{"formula": "SbOI", "sg": "Pnma", "xc": "r2SCAN+rVV10", "remark": "without LO-TO splitting", "maximum zone-center phonon frequency (no LO-TO splitting) [cm^-1]": 582}
{"formula": "Li2MgPb3", "sg": "Cmmm", "xc": "r2SCAN", "average volume per atom [Å3/atom]": 24}
{"formula": "Cs2NbOBr5", "sg": "I4mm", "xc": "r2SCAN+rVV10", "ρ_calc [g/cc]": 4.32, "formation energy with respect to competing phases [meV atom⁻¹]": 2, "cohesive energy (E_coh) [eV atom⁻¹]": 3.88}
{"formula": "LiRbSe", "sg": "P4/nmm", "xc": "r2SCAN", "optical permittivity ε_opt": 3.78}
{"formula": "BiGaPd5", "sg": "P4/mmm", "xc": "r2SCAN", "ρ_calc [g/cc]": 11.47, "formation energy with respect to competing phases [meV atom⁻¹]": 32, "cohesive energy (E_coh) [eV atom⁻¹]": 4.04, "D(EF) [per eV per atom]": 0.24}
{"formula": "Ga5KO16Sn8", "sg": "I-4", "case": "gap: G0W0, wavelength: 589, thickness: 500", "xc": "r2SCAN with independent particles and G0W0's gap, at long wavelengths", "n(0) (IPA)": 1.81, "static birefringence Δn (IPA)": 0.003}
{"formula": "CaKP2Pt2", "sg": "P-6m2", "xc": "PBE", "ΔEf [eV atom⁻¹]": -0.8}
{"formula": "Cs2I4Pd", "sg": "P4/mmm", "xc": "r2SCAN+rVV10", "total magnetic moment per atom [μ_B/atom]": 0.0}
{"formula": "Nb3Be2B2", "sg": "Immm", "xc": "anisotropic Eliashberg theory in PBEsol", "Tc obtained by solving the anisotropic Eliashberg equations [K]": 0.0}
{"formula": "IrNaS2", "sg": "P-3m1", "xc": "PBE", "theoretical band gap [eV]": 1.1}
{"formula": "TiNF (titanium nitride fluoride)", "sg": "Pbcm", "xc": "r2SCAN+rVV10", "ρ_calc [g/cc]": 4.35, "formation energy with respect to competing phases [meV atom⁻¹]": 16, "cohesive energy (E_coh) [eV atom⁻¹]": 6.09}
{"formula": "S4Sc3Zr2", "sg": "P-3m1", "xc": "r2SCAN", "total magnetic moment per atom [μ_B/atom]": 0.0}
{"formula": "NaO6RbTa2", "sg": "C2/m", "xc": "DD-r2SCANH with spin-orbit coupling", "energy by which the lowest direct gap exceeds the band gap with the DD-r2SCANH functional [eV]": 0.00}
{"formula": "Ti2CN", "sg": "R-3m", "xc": "PBEsol", "total magnetic moment per atom [μ_B/atom]": 0.0}
{"formula": "CoScSi", "sg": "Pnma", "xc": "r2SCAN", "average volume per atom [Å3/atom]": 14}
{"formula": "SSeSr", "sg": "Ima2", "xc": "HSE06+D3", "total magnetic moment per atom [μ_B/atom]": 0.0}
{"formula": "BaK3MgSi", "sg": "P4/nmm", "xc": "r2SCAN", "spectrally averaged (700–1350 nm) volume-normalised absorption of a small nanosphere in water [μm² per μm³]": 25.9, "spectrally averaged (400–700 nm) volume-normalised absorption of a small nanosphere in water [μm² per μm³]": 32.7}
{"formula": "Pt2ScZn", "sg": "Fm-3m", "xc": "r2SCAN, for the best-conducting or the mean polarisation", "remark": "above a zero of ε1 at 2.61 eV that is too damped to count", "lowest plasmon energy (best-conducting or mean polarization) [eV]": 12.34}
{"formula": "HNiPYb", "sg": "P4/nmm", "xc": "r2SCAN", "ΔEf [eV atom⁻¹]": -1.0}
{"formula": "CaPb3Sn", "sg": "Cmmm", "xc": "r2SCAN", "solar absorptance αs (flat surface) [%]": 21, "localized surface plasmon resonance quality factor −ε1/ε2 at 633 nm": 1.07, "reflectance R at λ = 633 nm [%]": 78, "daylight transmittance at a film thickness of 10 nm [%]": 17}
{"formula": "kesterite Ag2GeSe4Zn", "xc": "r2SCAN+rVV10", "maximum eigenvalue of the hole effective-mass tensor [mₑ]": 0.79, "separation ΔE between the top valence band and the next lower band at the hole band edge [eV]": 0.24, "closest approach in energy of the next band to the lowest conduction band in the vicinity of the CBM [eV]": 1.74, "minimum energy spacing between the highest and second-highest valence bands near the band edge [eV]": 0.16, "mean effective mass m* of the heavier charge carrier [mₑ]": 0.55}
{"formula": "BMgPd6Sb", "sg": "F-43m", "xc": "r2SCAN", "total magnetic moment per atom [μ_B/atom]": 0.0}
{"formula": "CaNiAs", "sg": "P63/mmc", "case": "wavelength: 633, thickness: 10", "xc": "PBEsol", "reflectance difference between polarizations at 633 nm [points]": 22, "spectrally averaged (400–700 nm) volume-normalised absorption of a small nanosphere in water [μm² per μm³]": 29.8, "spectrally averaged (700–1350 nm) volume-normalised absorption of a small nanosphere in water [μm² per μm³]": 6.2, "mean imaginary relative permittivity ε″ due to interband transitions in the 800–2500 nm range": 16.5}
{"formula": "Be3F10K2Li2", "sg": "Fdd2", "xc": "r2SCAN+rVV10", "minimum optical phonon frequency at q = 0 [cm^-1]": 29, "highest Γ-point phonon frequency including LO–TO splitting [cm^-1]": 1014}